First-principles data

1. polar orthorhombic (Pca21) HfO2 with Bi on 6.25% of the cation sites and compensating vacancies on 1.56% of the O sites, stress-free, one quasi-random Hf30Bi2O63 cell: r2SCAN+rVV10 Bi effective coordination number 6.1, mean bond length around Bi 2.302 Å, Hf effective coordination number 6.7, mean bond length around Hf 2.130 Å, O effective coordination number 3.4, mean bond length around O 2.134 Å